DFT results

Task: estimate the r2SCAN+D3(BJ) result for a sheet of YSiTe3 [P-31m] (3 layers).
Answer: cleavage energy 0.27 J/m²

Task: estimate the PET-OMat-S (machine-learned potential) result for Sr on the La site (Sr$_{\mathrm{La}}$) in La$_4$Rh [I4$_1$/amd] (1 in 24).
Answer: substitution energy 0.39 eV

Q: What does DFT (PBEsol) give for AuSnBi$_2$ [P4/nmm]?
A: The density of states within about 0.4 eV of the Fermi level is 0.548 states/eV per atom.

Q: What does DFT (r2SCAN) give for Pt on the Zn site (Pt$_{\mathrm{Zn}}$) in ZnTe [F-43m] (1 in 16) (remark: doubtful)?
A: The substitution energy is 1.97 eV.